Ni4VW3O16 (P2, monoclinic), neutral O vacancy defect / r2SCAN meta-GGA / change in net magnetic moment per vacancy: 0.44 μ_B
Eu2Hf7N11 (C2/m, monoclinic), neutral N vacancy defect / r2SCAN meta-GGA / change in net magnetic moment per vacancy: 2.1 μ_B
AgPbRu2O7 (Imma), neutral O vacancy / DFT (PBEsol) / change in net magnetic moment per vacancy: 0.00 μ_B
Sc2SiSe (Cmcm, orthorhombic), neutral Se vacancy defect / r2SCAN meta-GGA / change in net magnetic moment per vacancy: 0.00 μ_B
Ba3BiI3 (I4132), neutral I vacancy / r2SCAN+rVV10 / change in net magnetic moment per vacancy: 1 μ_B
CuMgWMoO8 (P-1, triclinic), neutral O vacancy defect / r2SCAN meta-GGA / change in net magnetic moment per vacancy: 0.17 μ_B
TaMo35N19 (Cm), neutral N vacancy / r2SCAN meta-GGA / change in net magnetic moment per vacancy: 0.00 μ_B
Y3IrSn2 (Pnma), neutral Ir vacancy / r2SCAN meta-GGA / change in net magnetic moment per vacancy: 1 μ_B
Sb3Te2S (P-3m1, trigonal), neutral S vacancy defect / r2SCAN+rVV10 / change in net magnetic moment per vacancy: 0.00 μ_B
Gd2W4O15 (P2_1/c, monoclinic), neutral O vacancy defect / r2SCAN meta-GGA / change in net magnetic moment per vacancy: 0.00 μ_B
Ca8W7TeO32 (P-4, tetragonal), neutral O vacancy defect / r2SCAN meta-GGA / change in net magnetic moment per vacancy: 0.00 μ_B
LiCrSiO4 (Cmcm, orthorhombic), neutral O vacancy defect / r2SCAN+U / change in net magnetic moment per vacancy: 0.00 μ_B
FePtSi (Pnma, orthorhombic), neutral Fe vacancy defect / r2SCAN meta-GGA / change in net magnetic moment per vacancy: 2.45 μ_B
Cu21W11Se4S40 (C2, monoclinic), neutral Cu vacancy defect / r2SCAN meta-GGA / change in net magnetic moment per vacancy: 0.00 μ_B
Er4RuOs (C2/c, monoclinic), neutral Os vacancy defect / r2SCAN meta-GGA (remark: 4f moments left out) / change in net magnetic moment per vacancy: 0.00 μ_B
Rb6Cu3MnTa2Se4S8 (Fddd, orthorhombic), neutral Cu vacancy defect / r2SCAN meta-GGA / change in net magnetic moment per vacancy: -0.89 μ_B
Ag6(TeO6)(O2) (R-3, rhombohedral), neutral O vacancy defect / r2SCAN meta-GGA / change in net magnetic moment per vacancy: 0.03 μ_B
Hf2Al (P6_3/mmc, hexagonal), neutral Hf vacancy defect / r2SCAN meta-GGA / change in net magnetic moment per vacancy: 0.00 μ_B
K18Ni10Sn11O40 (P1, triclinic), neutral Sn vacancy defect / r2SCAN+U / change in net magnetic moment per vacancy: -2 μ_B
LaPd3Se4 (Pm-3n, cubic), neutral Se vacancy defect / r2SCAN meta-GGA / change in net magnetic moment per vacancy: 0.00 μ_B
Ta2TeO8 (P21/c), neutral O vacancy / r2SCAN meta-GGA / change in net magnetic moment per vacancy: 0.00 μ_B
Sr8NiFe6RhO24 (P4/mmm, tetragonal), neutral O vacancy defect / r2SCAN meta-GGA / change in net magnetic moment per vacancy: 1.04 μ_B
KNa2Cu2AgAs2 (C2/m, monoclinic), neutral Ag vacancy defect / r2SCAN meta-GGA / change in net magnetic moment per vacancy: 0.32 μ_B
PZT 50/50 (I4mm, tetragonal), neutral O vacancy defect / r2SCAN meta-GGA / change in net magnetic moment per vacancy: 0.00 μ_B
In2Ti5N3 (R-3m, rhombohedral), neutral In vacancy defect / r2SCAN meta-GGA / change in net magnetic moment per vacancy: 0.00 μ_B
Zn15GeS16 (I-43m, cubic), neutral Zn vacancy defect / r2SCAN meta-GGA / change in net magnetic moment per vacancy: 0.00 μ_B
BiAl(BO3)2 (R-3, rhombohedral), neutral O vacancy defect / r2SCANh / change in net magnetic moment per vacancy: 0.00 μ_B
NaBa4AgAs2Te2 (Pmmn, orthorhombic), neutral Te vacancy defect / r2SCAN+rVV10 / change in net magnetic moment per vacancy: 0.83 μ_B
Sc2Se3 (Ia-3), neutral Se vacancy / r2SCAN+rVV10 / change in net magnetic moment per vacancy: 0.86 μ_B
Tl2AgAuHfTe4 (Pccm, orthorhombic), neutral Ag vacancy defect / r2SCAN meta-GGA / change in net magnetic moment per vacancy: 0.00 μ_B
lanthanum zirconate (Fd-3m, cubic), neutral O vacancy defect / r2SCAN meta-GGA / change in net magnetic moment per vacancy: 0.00 μ_B
MAB phase manganese aluminum boride (Cmmm, orthorhombic), neutral Al vacancy defect / r2SCAN meta-GGA / change in net magnetic moment per vacancy: 0.00 μ_B